We ran DFT-r2SCAN on the (100) surface plane of Ta$_{2}$MoSi$_{2}$ (No. 127) (slab thickness = 9.8 Å) and found that its average nearest-neighbor distance ⟨d$_{NN}$⟩ is 2.509 Å, its slab thickness between the outermost nuclei is 8.496 Å and its minimum interatomic distance is 2.410 Å.

We ran DFT-r2SCAN on the (110) surface of TiNi4 (I4/m) (7.9 Å film) and found that its average nearest-neighbor distance ⟨d$_{NN}$⟩ is 2.422 Å, its slab thickness between the outermost nuclei is 6.848 Å and its minimum interatomic distance is 2.385 Å.

When the (100) surface of ZnO (Pnma) (19.8 Å film) is calculated with DFT-HSE06, the average nearest-neighbor distance ⟨d$_{NN}$⟩ is 1.927 Å, the slab thickness between the outermost nuclei is 17.83 Å and the minimum interatomic distance is 1.847 Å.

We ran DFT-r2SCAN on the (100) surface of Mg3Pt7 (C2/m) (13.9 Å film) and found that its average nearest-neighbor distance ⟨d$_{NN}$⟩ is 2.696 Å, its slab thickness between the outermost nuclei is 12.44 Å and its minimum interatomic distance is 2.630 Å.

When the (101) surface plane of Ca$_{3}$Al$_{2}$O$_{6}$ (No. 139) (slab thickness = 7.2 Å) is calculated with DFT-HSE06, the average nearest-neighbor distance ⟨d$_{NN}$⟩ is 1.948 Å, the slab thickness between the outermost nuclei is 6.946 Å and the minimum interatomic distance is 1.750 Å.

When the (100) surface plane of GeSiCSn (No. 25) (slab thickness = 12.6 Å) is calculated with DFT-r2SCAN, the average nearest-neighbor distance ⟨d$_{NN}$⟩ is 2.176 Å, the slab thickness between the outermost nuclei is 12.00 Å and the minimum interatomic distance is 1.864 Å.

When the (110) surface plane of TaCuZn$_{2}$ (No. 123) (slab thickness = 5.9 Å) is calculated with DFT-r2SCAN, the average nearest-neighbor distance ⟨d$_{NN}$⟩ is 2.559 Å, the slab thickness between the outermost nuclei is 4.001 Å and the minimum interatomic distance is 2.476 Å.

We ran DFT-r2SCAN on the (111) surface plane of Ra$_{2}$Sn (No. 225) (slab thickness = 9.8 Å) and found that its average nearest-neighbor distance ⟨d$_{NN}$⟩ is 3.758 Å, its slab thickness between the outermost nuclei is 7.603 Å and its minimum interatomic distance is 3.755 Å.